Simulation summary

- an N vacancy with added H near the interface of pseudomorphic Al0.25Ga0.75N on GaN(0001), 1.6 Å into the GaN from interface 1, the Ga face, (0001), of GaN against Al0.25Ga0.75N: HISS (remark: one site in one model; its depth differs with its charge; not checked against measurements) E_b(H) at constant q = +1 (vs. free H atom, E_b > 0 means bound) 1.30 eV
- Ga dangling bond (backed by three N) with added H near the interface of SiO2 on the polar faces of GaN, 0.7 Å into the GaN from interface 1, the Ga face, (0001), of GaN against SiO2: HISS (remark: one site in one model; a lower structure may be missing; the passivant doesn't stay bonded at the defect; the defect moves or rebonds away from this site; its depth differs with its charge; not checked against measurements) energy released on binding a free H atom when E_F lies at the top of the GaN valence band 3.93 eV
- Al on Ga's site with added H near the interface of amorphous SiO2 on amorphous InGaZnO4 (model 2), 6.4 Å into the amorphous InGaZnO4 from interface 1: DFT (r2SCAN) (remark: one site in one model; not checked against measurements) binding energy of H relative to a free H atom (positive if bound), Fermi level at the VBM of amorphous InGaZnO4 4.96 eV, hydrogen binding energy (positive when bound, relative to the free atom) for a midgap Fermi level in amorphous InGaZnO4 4.21 eV, E_bind of H (isolated-atom reference, positive = stable against loss of the atom), E_F at the amorphous InGaZnO4 CBM 3.45 eV
- H-decorated O vacancy close to the interface of HfO2 on Si(001), 0.3 Å into the amorphous HfO2 from interface 1, the upper (001) face of Si against HfO2: HISS (remark: one site in one model; the defect moves or rebonds away from this site; a nearby site is lower; not checked against measurements) E_b(H) at constant q = 0 (vs. free H atom, E_b > 0 means bound) 1.43 eV, energy gained on binding a free hydrogen atom when the Fermi level lies at the conduction band minimum of silicon 1.94 eV
- aluminum substituting for zinc together with added hydrogen near the amorphous HfO2/amorphous InGaZn4O7 interface, 2.3 Å into the amorphous InGaZn4O7 from interface 1: HISS (remark: one site in one model; not checked against measurements) binding energy of H relative to a free H atom (positive if bound), Fermi level at the VBM of amorphous InGaZn4O7 5.60 eV, hydrogen binding energy (positive when bound, relative to the free atom) for a midgap Fermi level in amorphous InGaZn4O7 3.90 eV, E_bind of H (isolated-atom reference, positive = stable against loss of the atom), E_F at the amorphous InGaZn4O7 CBM 2.20 eV
- Si dangling bond (backed by two O and one Si) with added H near the interface of SiO2 on Si(110), 1.4 Å into the amorphous SiO2 from interface 1: DFT (r2SCAN) (remark: one site in one model; a lower structure may be missing; the same calculation in HSE06 missed its lab check) E_b(H) at constant q = 0 (vs. free H atom, E_b > 0 means bound) 3.83 eV, energy required to remove H as a free atom with E_F at the top of the Si valence band 3.54 eV, binding energy relative to an isolated H atom with the Fermi level at Si midgap (positive = bound) 3.83 eV, energy gained on binding a free hydrogen atom when the Fermi level lies at the conduction band minimum of silicon 3.83 eV
- germanium substituting for zinc together with added hydrogen near the amorphous Al2O3/amorphous InGaZn4O7 interface, 2.3 Å into the amorphous InGaZn4O7 from interface 1: DFT (r2SCAN) (remark: one site in one model; includes a wider rearrangement of the stack; not checked against measurements) E_b(H) at constant q = +2 (vs. free H atom, E_b > 0 means bound) 1.25 eV
- aluminum substituting for indium together with added hydrogen near the amorphous HfO2/amorphous In3GaZn2O8 interface, 1.5 Å into the amorphous In3GaZn2O8 from interface 1: DFT (r2SCAN) (remark: one site in one model; the passivant doesn't stay bonded at the defect; its depth differs with its charge; not checked against measurements) E_b(H) at constant q = +1 (vs. free H atom, E_b > 0 means bound) 4.71 eV, binding energy of H relative to a free H atom (positive if bound), Fermi level at the VBM of amorphous In3GaZn2O8 4.57 eV, hydrogen binding energy (positive when bound, relative to the free atom) for a midgap Fermi level in amorphous In3GaZn2O8 3.98 eV, E_bind of H (isolated-atom reference, positive = stable against loss of the atom), E_F at the amorphous In3GaZn2O8 CBM 3.39 eV
- Al_In-H complex near the amorphous Al2O3/bixbyite In2O3(001) interface, 6.6 Å into the bixbyite In2O3 from interface 1: hybrid DFT (HSE06) (remark: one site in one model; not checked against measurements) E_b(H) at constant q = +1 (vs. free H atom, E_b > 0 means bound) 4.66 eV, H binding energy E_b (free-atom reference, positive if bound, E_F at bixbyite In2O3 midgap) 3.98 eV, BE w.r.t. free H atom (positive = bound, E_F at bixbyite In2O3 CB edge) 2.68 eV
- missing O atom with H added, near the boundary of amorphous HfO2 on amorphous In2O3, 5.4 Å into the amorphous HfO2 from interface 1: DFT (r2SCAN) (remark: one site in one model; not checked against measurements) E_b(H) at constant q = +1 (vs. free H atom, E_b > 0 means bound) 3.85 eV
- missing O atom with H added, near the boundary of amorphous HfO2 on amorphous InGa3Zn2O8, 1.4 Å into the amorphous InGa3Zn2O8 from interface 1: DFT (r2SCAN) (remark: one site in one model; includes a wider rearrangement of the stack; the passivant doesn't stay bonded at the defect; not checked against measurements) E_b(H) at constant q = +1 (vs. free H atom, E_b > 0 means bound) 3.20 eV
- Ge dangling bond (backed by two Si and one Ge) with added H near the interface of SiO2 on relaxed Si0.5Ge0.5(001), 0.9 Å into the Si0.5Ge0.5 from interface 1: DFT (r2SCAN) (remark: one site in one model; a lower structure may be missing; the same calculation in HSE06 missed its lab check) E_b(H) at constant q = 0 (vs. free H atom, E_b > 0 means bound) 3.30 eV, energy released on binding a free H atom when E_F lies at the top of the Si0.5Ge0.5 valence band 3.30 eV, H binding energy E_b (free-atom reference, positive if bound, E_F at Si0.5Ge0.5 midgap) 3.09 eV, binding energy with respect to free atomic hydrogen for a Fermi level at the Si0.5Ge0.5 conduction-band edge (positive means favourable) 2.79 eV
- N dangling bond (backed by two Si) with added H near the interface of SiO2 on Si3N4 (model 2), 1.2 Å into the amorphous Si3N4 from interface 2: HISS (remark: one site in one model; a lower structure may be missing; not checked against measurements) E_b(H) at constant q = +1 (vs. free H atom, E_b > 0 means bound) 3.42 eV, E_b(H) at constant q = 0 (vs. free H atom, E_b > 0 means bound) 5.18 eV, binding energy of H relative to a free H atom (positive if bound), Fermi level at the VBM of amorphous Si3N4 4.71 eV, hydrogen binding energy (positive when bound, relative to the free atom) for a midgap Fermi level in amorphous Si3N4 4.67 eV, E_bind of H (isolated-atom reference, positive = stable against loss of the atom), E_F at the amorphous Si3N4 CBM 2.04 eV
- a Si dangling bond (backed by three C) with added H near the interface of SiO2 on 4H-SiC(11-20), 0.8 Å into the 4H-SiC from interface 1: DFT (r2SCAN) (remark: one site in one model; a lower structure may be missing; the same calculation in HSE06 missed its lab check) E_b(H) at constant q = +1 (vs. free H atom, E_b > 0 means bound) 2.60 eV, E_b(H) at constant q = 0 (vs. free H atom, E_b > 0 means bound) 3.90 eV, energy released on capture of an isolated hydrogen atom from vacuum (E_F − E_V = 0 in 4H-SiC) 2.79 eV, binding energy relative to an isolated H atom with the Fermi level at midgap of 4H-SiC (positive = bound) 3.90 eV, E_bind(H) (isolated-atom reference, exothermic positive, E_F = E_CBM of 4H-SiC) 3.72 eV
- Ga dangling bond (backed by three As) with added H near the interface of HfO2 on GaAs(110), 0.9 Å into the GaAs from interface 1, the upper (110) face of GaAs against HfO2: HISS (remark: one site in one model; a lower structure may be missing; not checked against measurements) E_b(H) at constant q = 0 (vs. free H atom, E_b > 0 means bound) 3.19 eV, energy released on binding a free H atom when E_F lies at the top of the GaAs valence band 1.97 eV, H binding energy E_b (free-atom reference, positive if bound, E_F at GaAs midgap) 2.78 eV, binding energy with respect to free atomic hydrogen for a Fermi level at the GaAs conduction-band edge (positive means favourable) 3.04 eV
- N dangling bond (back-bonded to two Ga and one Al) with added H near the Al2O3/Al0.25Ga0.75N(0001) interface, 1.3 Å into the Al0.25Ga0.75N from interface 2, the N face, (000-1), of Al0.25Ga0.75N against Al2O3: DFT (r2SCAN) (remark: one site in one model; a lower structure may be missing; not checked against measurements) E_b(H) at constant q = 0 (vs. free H atom, E_b > 0 means bound) 4.76 eV, energy released on binding a free H atom when E_F lies at the top of the Al0.25Ga0.75N valence band 4.76 eV, H binding energy E_b (free-atom reference, positive if bound, E_F at Al0.25Ga0.75N midgap) 4.35 eV, binding energy with respect to free atomic hydrogen for a Fermi level at the Al0.25Ga0.75N conduction-band edge (positive means favourable) 2.91 eV
- N dangling bond (backed by three Ga) with added H near the interface of Al2SiO5 on GaN(0001), 1.2 Å into the GaN from interface 2, the N face, (000-1), of GaN against Al2SiO5: hybrid DFT (HSE06) (remark: one site in one model; a lower structure may be missing; not checked against measurements) E_b(H) at constant q = +1 (vs. free H atom, E_b > 0 means bound) 4.85 eV, E_b(H) at constant q = 0 (vs. free H atom, E_b > 0 means bound) 4.86 eV, energy released on binding a free H atom when E_F lies at the top of the GaN valence band 5.04 eV, H binding energy E_b (free-atom reference, positive if bound, E_F at GaN midgap) 4.86 eV, binding energy with respect to free atomic hydrogen for a Fermi level at the GaN conduction-band edge (positive means favourable) 3.30 eV
- an O dangling bond (backed by two Al) with added H near the interface of amorphous Al2O3 on monolayer MoS2, 2.1 Å into the amorphous Al2O3 from interface 2: HISS (remark: one site in one model; a lower structure may be missing; not checked against measurements) E_b(H) at constant q = 0 (vs. free H atom, E_b > 0 means bound) 5.45 eV, binding energy (positive if bound) relative to a free H atom (Fermi level at the VBM of monolayer MoS2) 5.45 eV, binding energy (positive if bound) relative to a free H atom (Fermi level at mid-gap of monolayer MoS2) 4.80 eV, binding energy (positive if bound) relative to a free H atom (Fermi level at the CBM of monolayer MoS2) 3.73 eV
- Si dangling bond (back-bonded to one Ge, one O and one Si) with added H near the interface between HfO2/SiO2 and Si0.5Ge0.5(001) strained to the Si lattice, 0.4 Å into the Si0.5Ge0.5 from interface 4, the lower (001) face of Si0.5Ge0.5 against SiO2: hybrid DFT (HSE06) (remark: one site in one model; a lower structure may be missing; this method missed its lab check) E_b(H) at constant q = 0 (vs. free H atom, E_b > 0 means bound) 3.64 eV, energy released on binding a free H atom when E_F lies at the top of the Si0.5Ge0.5 valence band 3.64 eV, H binding energy E_b (free-atom reference, positive if bound, E_F at Si0.5Ge0.5 midgap) 3.64 eV, binding energy with respect to free atomic hydrogen for a Fermi level at the Si0.5Ge0.5 conduction-band edge (positive means favourable) 3.41 eV
- an As dangling bond (backed by one Al, one Ga and one In) with added H near the interface of Al2O3 on As-terminated In0.5Ga0.5As(001), 0.8 Å into the In0.5Ga0.5As from interface 2, the lower As-terminated (001) face of In0.5Ga0.5As against Al2O3: DFT (r2SCAN) (remark: one site in one model; the defect moves or rebonds away from this site; a lower structure may be missing; not checked against measurements) energy released on binding a free H atom when E_F lies at the top of the In0.5Ga0.5As valence band 2.41 eV, H binding energy E_b (free-atom reference, positive if bound, E_F at In0.5Ga0.5As midgap) 2.51 eV
- missing O atom with H added, near the boundary of amorphous Al2O3 on amorphous InGa3Zn2O8, 1.2 Å into the amorphous Al2O3 from interface 1: HISS (remark: one site in one model; includes a wider rearrangement of the stack; not checked against measurements) E_b(H) at constant q = +1 (vs. free H atom, E_b > 0 means bound) 3.50 eV
- an N dangling bond (backed by two Si) with added H near the interface of Si3N4 on Si(001), 0.7 Å into the Si from interface 1: HISS (remark: one site in one model; a lower structure may be missing; the same calculation in HSE06 missed its lab check) binding energy relative to an isolated H atom with the Fermi level at Si midgap (positive = bound) 3.84 eV, energy gained on binding a free hydrogen atom when the Fermi level lies at the conduction band minimum of silicon 3.14 eV
- missing O atom with H added, near the boundary of amorphous Al2O3 on amorphous In3GaZn2O8, 2.6 Å into the amorphous In3GaZn2O8 from interface 1: hybrid DFT (HSE06) (remark: one site in one model; the passivant doesn't stay bonded at the defect; not checked against measurements) E_b(H) at constant q = +1 (vs. free H atom, E_b > 0 means bound) 3.26 eV
- O vacancy with added H near the interface of amorphous HfO2 on monolayer WSe2, 2.0 Å into the amorphous HfO2 from interface 1: HSE06+D3(BJ) (remark: one site in one model; the defect moves or rebonds away from this site; includes a wider rearrangement of the stack; a lower structure may be missing; the passivant doesn't stay bonded at the defect; a nearby site is lower; a lower state of another sort isn't counted; an unsure charge correction; not checked against measurements) binding energy (positive if bound) relative to a free H atom (Fermi level at the VBM of monolayer WSe2) 3.48 eV, binding energy (positive if bound) relative to a free H atom (Fermi level at mid-gap of monolayer WSe2) 2.60 eV